Computed values

compound & symmetry & system & method & remark & result \\
\hline
diamond cubic Si & Fd-3m & Nb on Si's site & r²SCAN with HSE06 band edges & - & E$_{rel}$ (h⁺ capture at q = -1) 0.08 eV; average phonon energy for hole capture in charge state -1 36 meV; S (Huang–Rhys, lower bound) for h⁺ capture at q = -1 2.3; classical barrier for nonradiative hole capture in charge state -1 1.16 eV; full width at half maximum of the emission band at 300 K for hole capture at charge -1 0.17 eV \\
gallium mononitride & #186 & H interstitial at the perfect 1/3⟨11-20⟩(0001) screw dislocation, Burgers vector 1/3⟨11-20⟩, line along ⟨11-20⟩, core structure: shuffle set, in the middle of a six-membered ring, one defect per 12.7 Å of line & HSE06 on r²SCAN geometries & not checked against measurements & equilibrium charge state q at the dislocation core for E$_{F}$ = E$_{VBM}$ + E$_{g}$/2 1 e; thermodynamically stable defect charge state in bulk, midgap Fermi level 1 e; core-site defect level (+1/0) above bulk E$_{v}$ 2.48 eV; core-site defect level (0/-1) above bulk E$_{v}$ 2.51 eV; charge transition level ε(+1/-1) in the bulk, relative to the VBM 2.84 eV \\
Hf(NMe2)4 adsorbed on amorphous Ta2O5 with 4.7 OH per nm² & - & molecularly adsorbed at 0.79 per nm² & rev-vdW-DF2//r²SCAN+rVV10 & not checked against measurements; one small patch, and a learned potential made the glass; the surface is metastable, as it has a lower form; at best metastable, as a reacted form is lower in r2SCAN+rVV10 & ΔE$_{ads}$ (negative means binding) -1.81 eV \\
α-cristobalite SiO$_{2}$(101) surface with 4.9 single silanols/nm² & - & etch step (*O)2SiCl2 + HCl(g) → (*O)SiCl3 + *OH (HCl breaking the Si-O back bond; once the site has reacted with 1 HCl), simulation cell of 1.63 nm² & r²SCAN+rVV10 & charges from the smooth valence density & Bader charge on the reacting Si in the TS 3.01 e; Bader charge on the reacting O in the TS -1.54 e; Bader charge on the reacting Cl in the TS -0.65 e; Bader charge on the reacting H in the TS 0.63 e \\
reaction Sc(acac)3* → Sc(CH3C(O)CHC(CH2)O)(acac)2* + H* on Al/Sc-terminated Al3Sc(111) precovered with 10.3 Sc per nm² & - & 2.03 nm² cell, acac: acetylacetonate & harmonic transition-state theory on r²SCAN+rVV10//rev-vdW-DF2 & the same calculation in rev-vdW-DF2 missed its lab check on clean surfaces' barriers; the surface itself rearranges; may be too fast, as any rise to the separated fragments isn't counted & base-10 logarithm of the reactive sticking coefficient at 300 °C 0.0 \\
non-crystalline In–Ga–Zn oxide with [In]:[Ga]:[Zn] = 10:1:1 & - & In atom (bonded to 5 O and 1 H; to 6 O without the defect; 2.32 Å from the defect) at an O vacancy holding one H (charge +1; as H on metal; the missing O was bonded to 2 In and 1 Ga; nearest metals Ga at 2.0 Å, In at 2.3 Å, In at 2.7 Å, Zn at 3.7 Å and Ga at 3.8 Å) & LAK on r²SCAN geometries & such values missed their lab check, which had only other elements; a learned potential made the glass & C_Q(¹¹⁵In) 338 MHz \\
Hf$_{0.75}$Zr$_{0.25}$O$_{2}$, tetragonal, S.G. P42/nmc, 3.12% of cation sites occupied by Ge & - & σ = 0, single SQS configuration, Hf$_{23}$Zr$_{8}$GeO$_{64}$ & DFT-PBEsol & the same calculation in r2SCAN+rVV10 missed its lab check; functionals disagree widely & mean static dielectric constant at fixed strain 60.9; smallest principal value of ε$_{r}$^S (static) 19.4; intermediate principal static dielectric constant at constant strain 79.4; highest principal static relative permittivity at constant strain 83.9 \\
clean 4H-SiC(11$\bar{2}$0) surface & - & surface C atom (bonded to 3 Si, and to C of the adsorbate; level with the adsorbate-free surface's top heavy atom) beside reacted acetylacetone (enol) (split into C5H7O2 (on C and Si) and H (on C)), coverage 0.93 × 10¹⁴ cm⁻² & HSE06 ΔSCF on r²SCAN+rVV10 geometries & other products may be lower & C 1s core ionization energy (relative to the vacuum level of the surface with no adsorbate, calibrated using one experimental peak) 288.54 eV; carbon 1s core-electron binding energy shift (ΔCEBE) from the same level in the substrate 0.64 eV \\
SiH$_{2}$I$_{2}$(ads) → SiHI$_{2}$(ads) + H(ads) on TaSi$_{2}$(10$\bar{1}$2) (Si termination, I precoverage 6.5 nm⁻²) & - & in-plane cell area 1.53 nm² & harmonic transition-state theory on r²SCAN+rVV10//rev-vdW-DF2 & the same calculation in rev-vdW-DF2 missed its lab check on clean surfaces' barriers; the surface itself rearranges; the layer rearranges into a higher form than its reference, and a lower one may exist; the barrier may be far too high, as the path may not begin at the reactant's lowest pose; the search may have missed a lower arrangement of the layer; a lower path, on which other bonds change too, may exist & log10 of the reverse rate constant in s⁻¹ at 300 °C, per site at unit coverages -1.4 \\
zinc-blende indium monophosphide & #216 & indium-site arsenic (As$_{\mathrm{In}}$), charge +1, spin 1/2, about Td symmetry, nucleus: As with 4 P at 2.45 to 2.47 Å, part of the defect, 2.45 Å from the atom with the most spin & PBEsol on HSE06 geometries & - & ⁷⁵As nuclear quadrupole coupling constant 0.00 MHz; Voronoi spin population of the atom 0.084 electrons \\
gas-phase abstraction Rh(MeCp)(chd) + Cl → Rh(cyclo[C(CH2)CHCHCHCH])(chd) + HCl & - & chd: 1,3-cyclohexadiene & ωB97M-V//ωB97X-D3(BJ) & this method missed its lab check on transition metals' reaction enthalpies & molar reaction enthalpy Δ$_{r}$H at T = 298 K -47.2 kJ/mol; Δ$_{r}$G(100 °C, 1 bar) -56.1 kJ/mol; Δ$_{r}$G(200 °C, 1 bar) -58.7 kJ/mol; Δ$_{r}$G(300 °C, 1 bar) -61.4 kJ/mol; Δ$_{r}$G(400 °C, 1 bar) -64.1 kJ/mol \\
non-crystalline In–Ga–Zn oxide with [In]:[Ga]:[Zn] = 2:3:1 & - & O atom (bonded to 2 In and 1 Ga; 2.69 Å from the defect) at an O vacancy holding one H (charge +1; as H on metal; the missing O was bonded to 2 In and 2 Ga; nearest metals Ga at 1.9 Å, Ga at 2.4 Å, In at 2.4 Å, In at 2.8 Å and In at 3.4 Å) & LAK on r²SCAN geometries & such values missed their lab check; a learned potential made the glass & oxygen-17 quadrupolar coupling C_Q 5.28 MHz \\